First-principles data

With DFT (PBEsol), we obtain for Nb2IrGe2 (P4/mbm) a mean density of states in a window of roughly ±0.2 eV centred on E_F of 0.852 states/eV per atom.
With r2SCAN meta-GGA, we obtain for Hf3Ge2 (P4/mbm) (at p = 10 GPa) a mean density of states in a window of roughly ±0.2 eV centred on E_F of 0.597 states/eV per atom.